Computed values

rev-vdW-DF2 predicts that the splitting of surface-bound MoO2(NH2)Cl into surface-bound MoO2(NH)Cl and one hydrogen adatom on the (001) face of beta-Mo2N terminated by molybdenum and nitrogen has a stretched N-H bond length in the TS geometry (bond breaking) of 1.49 angstrom, a rigid-slab imaginary frequency at the first-order saddle point, given as a positive number of 1343 cm^-1, a net atomic Bader charges summed over the adsorbate in the transition state of -1.76 e and a ZPE correction to the forward barrier of -0.21 eV. rev-vdW-DF2 gives the reaction Ti(N(CH3)2)2(NH2)* → Ti(HN(CH3)2)(N(CH3)2)(NH)* on N/Ti-terminated TiN(100) a stretched N-H bond length in the TS geometry (bond breaking) of 1.33 angstrom, a N-H bond length in the transition state (forming bond) of 1.33 angstrom, a rigid-slab imaginary frequency at the first-order saddle point, given as a positive number of 1469 cm^-1, a net atomic Bader charges summed over the adsorbate in the transition state of -0.25 e and a ZPE correction to the forward barrier of -0.12 eV. rev-vdW-DF2 gives the dissociation of adsorbed NH3 into adsorbed NH2 and H on Ru(0001) with 1.9 preadsorbed Cp ligands per nm² (lateral cell area: 1.59 nm²) a stretched N-H bond length in the TS geometry (bond breaking) of 1.55 angstrom, a rigid-slab imaginary frequency at the first-order saddle point, given as a positive number of 1157 cm^-1, a net atomic Bader charges summed over the adsorbate in the transition state of -0.29 e and a ZPE correction to the forward barrier of -0.26 eV. rev-vdW-DF2 gives the reaction NH3* → NH2* + H* on Si-terminated tetragonal MoSi2(112) a stretched N-H bond length in the TS geometry (bond breaking) of 1.47 angstrom, a rigid-slab imaginary frequency at the first-order saddle point, given as a positive number of 1193 cm^-1, a net atomic Bader charges summed over the adsorbate in the transition state of -0.56 e and a ZPE correction to the forward barrier of -0.21 eV. rev-vdW-DF2 gives the reaction N2H4* + O* → NH2NH* + OH* on Mo(110) precovered with 6.2 O per nm² (1.12 nm² cell) a stretched N-H bond length in the TS geometry (bond breaking) of 1.39 angstrom, a H-O bond length in the transition state (forming bond) of 1.21 angstrom, a rigid-slab imaginary frequency at the first-order saddle point, given as a positive number of 1281 cm^-1, a net atomic Bader charges summed over the adsorbate in the transition state of -1.02 e and a ZPE correction to the forward barrier of -0.16 eV. rev-vdW-DF2 predicts that Ta(NH2)Cl5(ads) → Ta(NH)Cl5(ads) + H(ads) on ε-TaN(10-11) (N termination) has a stretched N-H bond length in the TS geometry (bond breaking) of 1.26 angstrom, a rigid-slab imaginary frequency at the first-order saddle point, given as a positive number of 1195 cm^-1, a net atomic Bader charges summed over the adsorbate in the transition state of -0.97 e and a ZPE correction to the forward barrier of -0.14 eV. rev-vdW-DF2 gives F* + NH3* → HF* + NH2* on Si-terminated C54-structured TiSi2(111) a stretched N-H bond length in the TS geometry (bond breaking) of 1.46 angstrom, a H-F bond length in the transition state (forming bond) of 1.06 angstrom, a rigid-slab imaginary frequency at the first-order saddle point, given as a positive number of 78 cm^-1, a net atomic Bader charges summed over the adsorbate in the transition state of -0.80 e and a ZPE correction to the forward barrier of -0.10 eV. rev-vdW-DF2 gives the elementary step NH3* + Cl* → NH2* + HCl* on Ni/Si-terminated NiSi(111) a stretched N-H bond length in the TS geometry (bond breaking) of 2.75 angstrom, a H-Cl bond length in the transition state (forming bond) of 1.30 angstrom, a rigid-slab imaginary frequency at the first-order saddle point, given as a positive number of 207 cm^-1, a net atomic Bader charges summed over the adsorbate in the transition state of -0.77 e and a ZPE correction to the forward barrier of -0.19 eV. rev-vdW-DF2 predicts that the elementary step NH3* + * → NH2* + H* on W(110) has a stretched N-H bond length in the TS geometry (bond breaking) of 1.33 angstrom, a rigid-slab imaginary frequency at the first-order saddle point, given as a positive number of 1282 cm^-1, a net atomic Bader charges summed over the adsorbate in the transition state of -0.28 e and a ZPE correction to the forward barrier of -0.18 eV. rev-vdW-DF2 gives the decomposition of the NH adsorbate to H and N adatoms on rhodium (211) a stretched N-H bond length in the TS geometry (bond breaking) of 1.46 angstrom, a rigid-slab imaginary frequency at the first-order saddle point, given as a positive number of 1150 cm^-1, a net atomic Bader charges summed over the adsorbate in the transition state of -0.57 e and a ZPE correction to the forward barrier of -0.16 eV. rev-vdW-DF2 predicts that the reaction of adsorbed N,N'-dimethylacetamidinate with adsorbed N2H4 to give adsorbed N,N'-dimethylacetamidine and adsorbed NH2NH on Ni(111) (HMe-amd: N,N'-dimethylacetamidine, Me-amd: N,N'-dimethylacetamidinate) has a stretched N-H bond length in the TS geometry (bond breaking) of 1.35 angstrom, a N-H bond length in the transition state (forming bond) of 1.26 angstrom, a rigid-slab imaginary frequency at the first-order saddle point, given as a positive number of 1146 cm^-1, a net atomic Bader charges summed over the adsorbate in the transition state of -0.65 e and a ZPE correction to the forward barrier of -0.16 eV. rev-vdW-DF2 predicts that the bond-breaking step that turns adsorbed CH2CNHC into adsorbed CH2CNC plus hydrogen adatom on Co/Si-terminated CoSi(100) has a stretched N-H bond length in the TS geometry (bond breaking) of 1.33 angstrom, a rigid-slab imaginary frequency at the first-order saddle point, given as a positive number of 1470 cm^-1, a net atomic Bader charges summed over the adsorbate in the transition state of -1.08 e and a ZPE correction to the forward barrier of -0.18 eV. rev-vdW-DF2 gives the reaction NH* + O* → OH* + N* on Si-terminated CoSi2(111) precovered with 16.1 Si per nm² (lateral cell area: 1.12 nm²) a stretched N-H bond length in the TS geometry (bond breaking) of 1.27 angstrom, a H-O bond length in the transition state (forming bond) of 1.25 angstrom, a rigid-slab imaginary frequency at the first-order saddle point, given as a positive number of 1173 cm^-1, a net atomic Bader charges summed over the adsorbate in the transition state of -2.86 e and a ZPE correction to the forward barrier of -0.13 eV. rev-vdW-DF2 predicts that the bond-breaking step that turns adsorbed Hf(NH3) into adsorbed Hf(NH2) plus hydrogen adatom on Hf/N-terminated HfN(100) (remark: the program warned about an electronic state; the barrier may be too low, as DFT didn't follow the whole path) has a stretched N-H bond length in the TS geometry (bond breaking) of 1.30 angstrom, a rigid-slab imaginary frequency at the first-order saddle point, given as a positive number of 1197 cm^-1, a net atomic Bader charges summed over the adsorbate in the transition state of 0.21 e and a ZPE correction to the forward barrier of -0.17 eV. rev-vdW-DF2 predicts that the reaction Me-amd* + N2H4* → HMe-amd* + NH2NH* on Ir(111) (HMe-amd: N,N'-dimethylacetamidine, Me-amd: N,N'-dimethylacetamidinate) (remark: the barrier may be too low, as DFT didn't follow the whole path) has a stretched N-H bond length in the TS geometry (bond breaking) of 1.32 angstrom, a N-H bond length in the transition state (forming bond) of 1.29 angstrom, a rigid-slab imaginary frequency at the first-order saddle point, given as a positive number of 1137 cm^-1, a net atomic Bader charges summed over the adsorbate in the transition state of -0.04 e and a ZPE correction to the forward barrier of -0.13 eV. rev-vdW-DF2 predicts that the reaction CH2NH* → CH2N* + H* on Si-terminated IrSi(011) (axes b < a < c) has a stretched N-H bond length in the TS geometry (bond breaking) of 1.39 angstrom, a rigid-slab imaginary frequency at the first-order saddle point, given as a positive number of 1175 cm^-1, a net atomic Bader charges summed over the adsorbate in the transition state of -0.47 e and a ZPE correction to the forward barrier of -0.21 eV.